Compound, System, Functional, Remark, Result
(0001) surface of β-Si₃N₄ with NH₂ and NH coverages of 6.0 and 6.0 nm⁻², "surface N atom (bonded to 3 Si, and to Ru of the adsorbate; 1.1 Å below the adsorbate-free surface's top heavy atom) beside the adsorbed product of the step N-H* + Ru(EtCp)2 → N-Ru(EtCp)* + EtCpH, surface coverage 0.67 nm⁻²", HSE06 ΔSCF on r2SCAN+rVV10 geometries, "its lab check passed, but had no case like this; the product may have lower forms", binding energy Eb of the nitrogen 1s level with respect to the vacuum level of the surface without adsorbates (calibrated to one measured line) 400.99 eV; N 1s chemical shift referenced to the substrate's own N 1s line 0.55 eV
"p(2×1)-O/Mo(110) (0.5 ML, threefold hollow)", "N atom (bonded to 2 C and Hf, and to Mo of the surface; one of 2 alike) of intact adsorbed HfCp(NMe2)3, surface coverage 0.89 nm⁻²", RPBE ΔSCF on r2SCAN+rVV10 geometries, "its lab check passed, but had no case like this; at best metastable, as a reacted form is lower", "N 1s BE (vs. EF, one-point calibration to experiment) 398.16 eV"
α-cristobalite SiO2(101) with 4.9 single silanols per nm², "N atom (in Cl3H2MoN; bonded to 2 H and Mo) of the adsorbed product of the step O-MoCl4* + NH3 → O-MoCl3(NH2)* + HCl (earlier: MoCl5 binds at O-H and loses Cl as HCl), coverage 0.61 per nm²", PBEsol ΔSCF on r2SCAN+rVV10 geometries, "its lab check passed, but had no case like this; the product may have lower forms", binding energy Eb of the nitrogen 1s level with respect to the vacuum level of the surface without adsorbates (calibrated to one measured line) 404.44 eV
OH-terminated amorphous Al₂O₃ (7.2 OH nm⁻²), "N atom (bonded to 2 H and N; donating an H bond to O) of intact adsorbed N2H4, surface coverage 0.90 nm⁻²", r2SCAN ΔSCF on r2SCAN+rVV10 geometries, "one small patch, and a learned potential made the glass; the surface is metastable, as it has a lower form", binding energy Eb of the nitrogen 1s level with respect to the vacuum level of the surface without adsorbates (calibrated to one measured line) 406.24 eV
gaseous methylhydrazine (MeNHNH2), "N atom (bonded to 2 H and N), single molecule in vacuum", HSE06 ΔSCF on r2SCAN+rVV10 geometries, -, "vacuum-referenced N 1s core-level binding energy calibrated against one experimental peak 405.72 eV; N 1s XPS peak shift in binding energy, referenced to N with 3 bonded H neighbours in NH₃ vapour 0.20 eV"
clean (111) surface of copper, "N atom (bonded to N and C, and to Cu of the surface) of intact adsorbed benzotriazole, surface coverage 1.14 nm⁻²", RPBE ΔSCF on r2SCAN+rVV10 geometries, "its lab check passed, but had no case like this", "N 1s BE (vs. EF, one-point calibration to experiment) 399.37 eV"
NiAl(110) (clean surface), "N atom (bonded to 2 C and Hf, and to Al of the surface; one of 2 alike) of intact adsorbed Hf(NMe2)4, surface coverage 1.08 nm⁻²", PBEsol ΔSCF on r2SCAN+rVV10 geometries, "its lab check passed, but had no case like this", "N 1s BE (vs. EF, one-point calibration to experiment) 398.34 eV"
"bare CoSi2(111), ending in a Si-Co-Si trilayer", "N atom (bonded to 2 C and Si, and to Si of the surface; one of 2 alike) of intact adsorbed SiH(NMe2)3, coverage 0.91 per nm²", RPBE ΔSCF on r2SCAN+rVV10 geometries, "its lab check passed, but had no case like this; at best metastable, as a reacted form is lower; the hole is probably overscreened in this small cell", "N 1s BE (vs. EF, one-point calibration to experiment) 400.17 eV"
AlN(101̄0) (clean surface), "surface N atom (bonded to 3 Al, and to C of the adsorbate; level with the adsorbate-free surface's top heavy atom) beside intact adsorbed HCOOH, surface coverage 1.08 nm⁻²", HSE06 ΔSCF on r2SCAN+rVV10 geometries, "its lab check passed, but had no case like this; at best metastable, as a reacted form is lower", binding energy Eb of the nitrogen 1s level with respect to the vacuum level of the surface without adsorbates (calibrated to one measured line) 401.65 eV; N 1s chemical shift referenced to the substrate's own N 1s line 0.53 eV
"Si(100)-(2×1), with one NH2 and one H on each dimer, and every NH2 on the same side of the row", "surface N atom (bonded to 2 H and Si, and to Al of the adsorbate; donating an H bond to N; 0.1 Å below the adsorbate-free surface's top heavy atom) beside intact adsorbed AlMe2Cl, coverage 0.85 per nm²", HSE06 ΔSCF on r2SCAN+rVV10 geometries, "its lab check passed, but had no case like this", binding energy Eb of the nitrogen 1s level with respect to the vacuum level of the surface without adsorbates (calibrated to one measured line) 403.49 eV
"(111) facet of In₂O₃ in the bixbyite structure, hydroxylated to 3.4 bridging OH per nm²", "N atom (in C9H24HfN3; bonded to 2 C and Hf) of the adsorbed product of the step O-H* + Hf(NEtMe)4 → O-Hf(NEtMe)3* + HNEtMe, surface coverage 0.56 nm⁻²", HSE06 ΔSCF on r2SCAN+rVV10 geometries, "its lab check passed, but had no case like this; the product may have lower forms", binding energy Eb of the nitrogen 1s level with respect to the vacuum level of the surface without adsorbates (calibrated to one measured line) 401.31 eV
amorphous HfO2 with 6.7 OH per nm², "N atom (in C8H25N4Sn; bonded to 2 C and Sn, and to Hf of the surface) of reacted Sn(NMe2)4 (turned into C8H25N4Sn (with H from the slab, on Hf and O)), coverage 0.84 per nm²", PBEsol ΔSCF on r2SCAN+rVV10 geometries, "its lab check passed, but had no case like this; one small patch, and a learned potential made the glass; other products may be lower", binding energy Eb of the nitrogen 1s level with respect to the vacuum level of the surface without adsorbates (calibrated to one measured line) 402.79 eV